formula	symmetry	system	method	remark	result
(100) tetragonal AuPd₂Y₂ surface	P4/mbm	3.7 Å slab	N12-SX	doubtful: it includes the strain energy of another functional's geometry	surface energy 1.4 J/m^2
(010) monoclinic Ca₅LaN₄ surface	C2/m	5.4 Å slab	PBEsol	-	density of states within about 0.2 eV of the Fermi energy 0.287 states/eV per atom
tetragonal Hg₄Pt₄Zr	I4/mmm	-	MACE-MPA-0 (machine-learned potential)	-	formation energy from the elements -0.1 eV/atom
tetragonal HgMgP₄Sn₂	I-4	substitutional Se impurity at the P site (Se_{P}), 1-in-16 replacement	PET-MAD-S 1.6 (machine-learned potential)	-	energy of substitution -0.6 eV
(100) orthorhombic B₃Hf₂ surface	Cmcm	6.9 Å slab	r2SCAN	-	surface energy 3.6 J/m^2
monoclinic N₇Nb₃Ti₄	C2/m	neutral Ti vacancy (V_{Ti}) (site 2 of 2), 42 atoms per supercell	HISS	-	density of states within about 0.4 eV of the Fermi energy 0.243 states/eV per atom
monoclinic As₂Ga₃InN₂	Pm	neutral Ga vacancy (V_{Ga}) (site 1 of 3), 32-atom host supercell, chemical potentials taken from the elemental phases	HSE06	doubtful: it includes the strain energy of another functional's geometry	defect formation enthalpy ΔH_f 2.2 eV
orthorhombic Ge₃In₂N₈Zn₃	Cmm2	neutral N vacancy (V_{N}) (next to 3 Ge and 1 In), 32-atom host supercell, chemical potentials taken from the elemental phases	PBEsol	-	defect formation enthalpy ΔH_f 1.8 eV
orthorhombic B₆Rh₈Sr₃	Fmmm	neutral Rh vacancy (V_{Rh}) (site 3 of 3), 34 atoms per supercell	PBEsol	-	density of states within about 0.4 eV of the Fermi energy 0.272 states/eV per atom
monoclinic AgAuGa₂Mg₂Zr	P2/m	-	r2SCAN	-	reflectance R at λ = 589 nm 45.40 %; real part of the complex refractive index at 589 nm 3.264; real part of the complex refractive index at 193 nm 0.918; imaginary refractive index (193 nm) 1.918
Cu2TeBr6	R-3	sheet, 1 layer	LDA	-	orientationally averaged effective hole mass (harmonic average) 1.033 m₀
(110) monoclinic Au₅Cu₂ surface	C2/c	8.9 Å slab	r2SCAN	-	work function Φ 5.0 eV
orthorhombic Bi₂HfMgPt₂	Fdd2	neutral interstitial Hf (Hfᵢ), 24-atom host supercell, chemical potentials taken from the elemental phases	r2SCAN	-	defect formation enthalpy ΔH_f 2.9 eV
monoclinic Cl₄NaOTa	C2/m	two-dimensional (2D) nanosheet, layer number N = 1	optB88-vdW	-	cleaving energy 0.4 J/m^2
Pb2CdHgSn4Se8	P2/m	-	PET-OMAD-S (machine-learned potential)	-	cell volume per atom 26 Å^3/atom
Co2Pt	C2/m	(100) surface, 3.9 Å film	r2SCAN	-	surface energy 2.3 J/m^2